{"formula": "amorphous In-Ga-Zn oxide (In:Ga:Zn = 1:4:1)", "case": "O atom (bonded to 2 Ga and 1 Zn at 1.83 to 1.95 Å), defect-free, quenched sample 6", "xc": "HSE06 on r²SCAN geometries", "remark": "such values missed their lab check; a learned potential made the glass", "¹⁷O quadrupolar coupling constant C_Q [MHz]": 5.37}
{"formula": "gallium phosphide (GaP)", "case": "complex formed by a S substitutional on P and a Ga vacancy, global-minimum configuration found for each charge state", "xc": "r²SCAN", "remark": "not checked against measurements", "V_rel (q = -2, EF = VBM) [Å3]": -11.4, "defect relaxation volume in charge state -2 at EF = E_CBM [Å3]": -5.3, "linear strain dependence of the formation energy under in-plane biaxial tension on (001), defect charge -2, Fermi level pinned at the valence band edge [meV/%]": 72, "lowest slope of formation energy vs. tensile strain among defect orientations, uniaxial stress along [110], charge -2, Fermi level at the valence band maximum [meV/%]": 33, "max ∂E_form/∂ε for [110] uniaxial stress, tension positive, maximum taken over orientations, charge state q = -2, εF = VBM [meV/%]": 38}
{"formula": "amorphous In-Ga oxide (In:Ga = 3:1)", "case": "In atom (bonded to 5 O; 2.66 Å from the defect) at an O vacancy holding two H (charge +2; as one H on metal and a hydroxyl; the missing O was bonded to 3 In and 1 Ga; nearest metals In at 2.1 Å, Ga at 2.2 Å, In at 2.2 Å, In at 2.5 Å and In at 3.4 Å)", "xc": "HSE06 on r²SCAN geometries", "remark": "such values missed their lab check, which had only other elements; a learned potential made the glass", "quadrupole coupling constant C_Q of ¹¹⁵In [MHz]": 300}
{"formula": "glassy SiO2 of low density", "case": "reaction Si-O + NH3 → Si-NH2 + H-O of one molecule with one Si-O bond, attack on Si bonded to 4 O, cleaving one typical 1.61 Å bond to O that bridges 2 Si at 146°", "xc": "PBE0-D3(BJ) on r²SCAN+rVV10 geometries", "remark": "not checked against measurements; the glass is a bond-switching model; the starting state may be no true minimum", "insertion energy of the intact molecule from the gas phase to a site beside the bond in the empty glass [eV]": -0.42}
{"formula": "molybdenum mononitride (MoN)", "sg": "Pnma, No. 62", "case": "interstitial Nb atom", "xc": "PBEsol on r²SCAN geometries", "remark": "not checked against measurements; the perfect host can distort, which makes this less sure; it pushes an atom of Mo off its site", "solution energy of Nb relative to bulk Nb [eV]": 7.13}
{"formula": "wurtzite GaN", "sg": "P63mc", "case": "In on Ga's site next to a vacancy of Ga, net spin 2 μB at charge -1 and 1 μB at charge -2, in a metastable form at charge -2", "xc": "r²SCAN + one-dimensional multiphonon theory with HSE06 coupling", "remark": "from an extrapolated curve; other routes probably dominate; such values missed their lab check badly, and real capture can be far faster", "hole-capture cross section of the -2 charge state at 300 K, direct multiphonon process [cm²]": 2.3e-19}
{"formula": "trimolybdenum silicide (Mo3Si)", "sg": "Pm-3n, No. 223", "case": "Na impurity, rich limits from the elemental reference phases or the onset of spontaneous vacancy formation, neglecting secondary compound phases", "xc": "RPBE on r²SCAN geometries", "remark": "not checked against measurements", "Mo-rich equilibrium activation enthalpy of interstitial diffusion, with its most stable site as the zero of energy [eV]": 6.50, "Si-rich equilibrium activation enthalpy of interstitial diffusion, with its most stable site as the zero of energy [eV]": 6.91}
{"formula": "the gas-phase protolysis InClI2 + HI → InI3 + HCl", "xc": "ωB97M-V//ωB97X-D3(BJ)", "298 K reaction enthalpy [kJ/mol]": -26.8, "ΔGr at 1 bar and 100 °C [kJ/mol]": -21.4, "ΔGr at 1 bar and 200 °C [kJ/mol]": -19.8, "ΔGr at 1 bar and 300 °C [kJ/mol]": -18.2, "ΔGr at 1 bar and 400 °C [kJ/mol]": -16.5}
{"formula": "cubic boron nitride", "case": "complex formed by a C substitutional on B and an O substitutional on N, global-minimum configuration found for each charge state", "xc": "DD-r²SCAN", "remark": "not checked against measurements", "relaxation volume in charge state 0 [Å3]": 1.6, "slope of the defect formation energy versus biaxial strain in the (001) plane (tensile positive) for charge state 0 [meV/%]": -64, "strain sensitivity of the defect formation energy under [110] uniaxial tensile stress, signed minimum over orientations (q = 0) [meV/%]": -133, "strain derivative of the defect formation energy for uniaxial stress along [110] (tensile strain positive), charge state 0, maximum over defect orientations [meV/%]": 68}
{"formula": "the reaction C2H4* → 2 CH2* on Ir(100)", "xc": "harmonic transition-state theory on optB88-vdW//rev-vdW-DF2", "remark": "the same calculation in rev-vdW-DF2 missed its lab check on barriers", "log10(kf/s⁻¹) at 200 °C": 1.0, "log10(kf/s⁻¹) at 300 °C": 3.1, "log10(kf/s⁻¹) at 400 °C": 4.6, "log10 of the backward rate constant in site⁻¹ s⁻¹ at 300 °C and unit coverages": 2.8, "common logarithm of the reaction probability per molecule striking the surface from the gas at 300 °C": -0.2}
{"formula": "tungsten (W)", "sg": "Im-3m, No. 229", "case": "randomly distributed substitutional Cu on W sites, 3.0 for every 100 atomic sites of the perfect crystal", "xc": "GGA-PBEsol", "typical Cu–Cu nearest-neighbor distance [Å]": 5.35, "typical separation of Cu from its nearest W neighbour [Å]": 2.71, "typical W–W nearest-neighbor distance [Å]": 2.71}
{"formula": "β-Si3N4 (10-10) with surface densities of 4.5 nm⁻² for NH2 and 4.5 nm⁻² for NH", "case": "Cl atom (bonded to Si; one of 2 alike) of intact adsorbed SiH2Cl2, adsorbate coverage of 0.76 per nm²", "xc": "r²SCAN on r²SCAN+rVV10 geometries", "atoms-in-molecules (AIM) charge on Cl in the ground state [e]": -0.80, "Q_Bader of Cl (final state, incl. core-hole charge) [e]": 0.00, "increase in the adsorbate's Bader electron population with the core hole (an overestimate of the charge transfer)": 0.14}
{"formula": "t-phase (P42/nmc) ZrO2 with Sr dopants on 3.12% of cation sites and both compensating (1.56%) and uncompensated (1.56%) vacancies on the O sublattice", "case": "σ = 0, single SQS configuration, Zr31SrO62", "xc": "DFT-LDA", "remark": "not checked against measurements", "direction-averaged optical permittivity": 5.74}
{"formula": "gaseous ZrF4(CO)", "case": "name: carbonyltetrafluorozirconium", "xc": "binary-encounter-Bethe (BEB) theory on G0W0 levels//ωB97X-D3(BJ)", "remark": "not checked against measurements", "total cross section for ionization by electron impact at 15 eV [Å²]": 0.0249, "total cross section for ionization by electron impact at 20 eV [Å²]": 1.67, "total cross section for ionization by electron impact at 30 eV [Å²]": 5.03, "total cross section for ionization by electron impact at 50 eV [Å²]": 8.69, "total cross section for ionization by electron impact at 70 eV [Å²]": 10.3, "total cross section for ionization by electron impact at 100 eV [Å²]": 11.1}
{"formula": "A-lanthanum oxide", "case": "complex formed by an Y substitutional on La and an O vacancy, charge -1, spin 1/2, on the O site with 6 La at a mean 2.73 Å, about C1 symmetry, nucleus: La with 7 O at 2.31 to 2.77 Å, 3.96 Å from the atom with the most spin", "xc": "DD-PBE0 on HSE06 geometries", "remark": "this charge is never the stable one; the defect's images may have set the spin's place", "Voronoi spin population of the atom [electrons]": 0.006}
{"formula": "Nb-doped Pt(111) (one substitutional dopant, site 2.3 Å below the surface)", "xc": "RPBE on rescaled rev-vdW-DF2 geometries", "remark": "the same calculation in rev-vdW-DF2 missed its lab check on pure metals", "substitutional energy of Nb at the Pt site (μ_Nb and μ_Pt from the pure solids) [eV]": -3.62, "segregation energy relative to the equivalent site 4.6 Å below the surface (negative if this site is favored) [eV]": -0.29}
{"formula": "Σ5 (210)[001] symmetric tilt grain boundary in CsCl-type NiAl", "case": "normal tensile loading at 0 K, zero lateral strain, bicrystal of 88 sites, 5.7 Å minimum width, 14 Å GB spacing, cutoff 450 eV", "xc": "GGA-PBEsol", "remark": "not checked against measurements; usually a few % past an instability", "ideal tensile strength (maximum normal stress) [GPa]": 20.2}
{"formula": "polar o-Hf0.75Zr0.25O2 with 3.12% of the cations replaced by Ca and 1.56% of the O sites left vacant as compensation", "case": "stress-free, one Hf23Zr8CaO63 SQS, monodomain, 1 = long axis, 3 = polarization direction with fluorite as the nonpolar reference", "xc": "DFT-LDA", "remark": "not checked against measurements", "stiffness tensor element c11 [GPa]": 405, "stiffness tensor element c22 [GPa]": 396, "stiffness tensor element c33 [GPa]": 388, "stiffness tensor element c23 [GPa]": 136, "stiffness tensor element c13 [GPa]": 135, "stiffness tensor element c12 [GPa]": 167}
{"formula": "amorphous In-Ga-Zn oxide (In:Ga:Zn = 4:1:1)", "case": "O atom (bonded to 3 In; 3.85 Å from the defect) at interstitial H (charge +1; as a hydroxyl; nearest metals Zn at 2.4 Å, Zn at 2.5 Å, In at 2.6 Å, Ga at 2.6 Å and Ga at 2.8 Å)", "xc": "HSE06 on r²SCAN geometries", "remark": "such values missed their lab check; a learned potential made the glass", "¹⁷O quadrupolar coupling constant C_Q [MHz]": 5.33}
{"formula": "gas-phase dissociative ionization e⁻ + BMe2(OtBu) → BMe(OtBu) + CH3⁺ + 2 e⁻", "xc": "CCSD(T)//ωB97X-D3(BJ)", "remark": "not checked against measurements", "thermochemical threshold at 0 K [eV]": 14.03}
{"formula": "reaction H2O + SiH2(OH)2 → SiH(OH)3 + H2 in aqueous solution", "case": "pure water as a continuum only, non-dissociated solutes at 1 mol/L", "xc": "r²SCAN-D4/SMD//B3LYP-D4", "remark": "checked against only a few measurements", "Gibbs free energy of reaction at 25 °C [kJ/mol]": -97.1}
{"formula": "hafnium oxide (HfO2)", "sg": "P42/nmc, No. 137", "case": "Ni substitutional on Hf", "xc": "DD-RSH-CAM", "remark": "less sure for a partly filled d or f shell; this method missed its lab check", "(+5/+3) transition level above the valence band [eV]": 1.92, "(+5/+3) transition level below the conduction band [eV]": 5.43, "(+3/−1) transition level above the valence band [eV]": 2.19, "(+3/−1) transition level below the conduction band [eV]": 5.16, "(−1/−2) double acceptor level above the valence band [eV]": 2.23, "(−1/−2) double acceptor level below the conduction band [eV]": 5.12}
{"formula": "zinc-blende SiGe", "case": "complex formed by a Ga substitutional on Si and a Si vacancy, an ordered alloy, charge 0, spin 1/2, about C1 symmetry, nucleus: Ge with 3 Si at 2.40 to 2.41 Å, with the most spin", "xc": "PBEsol on HSE06 geometries", "Voronoi spin population of the atom [electrons]": 0.228}
{"formula": "bare CoSi2(111), ending in a Si-Co-Si trilayer", "case": "ordered monolayer of the carboxylic acid C5H10O2 (R-COOH → RCOO* + ½ H2, R = butyl), 3.28 molecules per nm², 2 per cell", "xc": "optB88-vdW on rev-vdW-DF2 geometries", "remark": "not checked against measurements", "reaction energy per molecule relative to the uncoated surface and gas-phase molecules (negative = favorable) [eV]": -1.46}
{"formula": "a-GaZnO (Ga:Zn = 2:1)", "case": "Ga atom (bonded to 4 O; 3.01 Å from the defect) at interstitial H (charge -1; as H on metal; nearest metals Zn at 1.7 Å, Ga at 1.7 Å, Ga at 2.8 Å, Ga at 3.0 Å and Ga at 3.4 Å)", "xc": "HSE06 on r²SCAN geometries", "remark": "such values missed their lab check; a learned potential made the glass; usually not the lowest form at this charge; the sign means little, as η is near 1", "gallium-71 quadrupolar coupling C_Q [MHz]": 8.7}
{"formula": "Al-segregated W(001)/TiN(001) coincidence interface", "case": "solute coverage 1 atom per 0.80 nm², 8:9 coincidence cell, 45° rotation, TiN strained -0.2% and -0.2%", "xc": "GGA-PBEsol", "remark": "not checked against measurements; an idealized interface, with no sites tried inside the TiN", "segregation energy at the preferred site with respect to the substitutional position in bulk W (negative = exothermic) [eV]": -0.91}
{"formula": "polar o-ZrO2 (Pca21) with 12.5% Al on the cation sublattice in adjacent-site clusters and 3.12% compensating vacancies on the O sublattice", "case": "0 GPa, relaxed Zr28Al4O62 supercell, single domain, 1-axis on the long axis, 3-axis on the polarization vector as defined from cubic fluorite", "xc": "DFT-LDA", "remark": "not checked against measurements; uncertain, as one strain is very soft", "d33 [pm/V]": -6.2, "d31 [pm/V]": -0.7, "d32 [pm/V]": -5.0, "d15 [pm/V]": -1.1, "d24 [pm/V]": 7.7}
{"formula": "SiH3CH3* splitting into CH3* and SiH3* on the (112) facet of tetragonal MoSi2, Si-terminated, with 19.4 Mo per nm² preadsorbed", "case": "lateral cell area: 1.24 nm²", "xc": "r²SCAN+rVV10//rev-vdW-DF2", "remark": "the same calculation in rev-vdW-DF2 missed its lab check on clean surfaces' barriers; the surface itself rearranges; the layer rearranges into a lower form than its reference; an adsorbed state may be short-lived", "reverse activation barrier from the separately adsorbed products [eV]": 1.86}
{"formula": "a single Mn adatom on bare NiSi(010), in the setting Pnma, whose b is the shortest axis", "xc": "transition-state theory on rev-vdW-DF2 with r²SCAN+rVV10's prefactor", "remark": "the same calculation in r2SCAN+rVV10 missed its lab check on barriers; the thin slab distorts; the surface is metastable, as it has a lower form", "per-path rate constant for hopping in the lowest-barrier direction at 25 °C [s⁻¹]": 0.0016, "per-path rate constant for hopping in the lowest-barrier direction at 100 °C [s⁻¹]": 2.0, "per-path rate constant for hopping in the lowest-barrier direction at 250 °C [s⁻¹]": 6700, "per-path rate constant for hopping in the lowest-barrier direction at 400 °C [s⁻¹]": 610000}
{"formula": "metal-insulator-metal stack of monoclinic (010) ZrO2 with (001) TiN electrodes and an additional oxygen dose of 5.5 × 10¹⁴ atoms/cm²", "case": "N on O's site (0.7 Å outside the electrode's outer plane; nearest its centre are N at 0.0 Å, N at 1.4 Å and Ti at 2.0 Å) in a stack", "xc": "PBEsol on r²SCAN geometries", "remark": "atoms' shifts narrowly missed their lab check; one small model of the interface; includes a wider rearrangement of the stack; atoms move off their sites", "defect-induced initial-state N 1s core-level shift for one atom 1.4 Å from the defect center [eV]": 0.62, "defect-induced ΔEB(Ti 2p) (initial state, one atom 2.0 Å from the defect center, lower of 2 distinct values there) [eV]": -0.74, "initial-state Ti 2p BE shift due to the defect for the atom with the higher of 2 distinct values 2.0 Å from its center [eV]": -0.58, "defect-induced initial-state O 1s core-level shift for one atom 2.3 Å from the defect center [eV]": 0.07, "defect-induced initial-state Zr 3d core-level shift for one atom 2.3 Å from the defect center [eV]": 0.28, "defect-induced O 1s BE shift without final-state effects (one atom 2.8 Å from the defect center, 3rd highest signed value of the 3 site types there) [eV]": -0.29}
{"formula": "solution reaction H2O + Si(OH)3(SiH(SiH3)2) → Si(OH)4 + SiH2(SiH3)2 (solvent: water)", "case": "pure water as a continuum only, non-dissociated solutes at 1 mol/L", "xc": "ωB97M-V/C-PCM//B3LYP-D4", "remark": "checked against only a few measurements", "Gibbs free energy of reaction at 25 °C [kJ/mol]": -124.3}
{"formula": "(2×1)-reconstructed Si(100) surface with each dimer atom capped by a single H", "case": "etch step (*Si)2(*SiH)SiH + HCl(g) → (*Si)2SiHCl + *SiH2 (HCl breaking the Si-Si dimer bond; biaxially strained by +2%), 1.23 nm² slab model", "xc": "transition-state theory on HSE06-D3(BJ)//r²SCAN+rVV10 with a ωB97M-V cluster correction", "remark": "r2SCAN+rVV10 missed its lab check on barriers", "log10 of the rate constant in s⁻¹ for reaction from the adsorbed state at 25 °C": -13.9, "log10 of the rate constant in s⁻¹ for reaction from the adsorbed state at 250 °C": -2.8}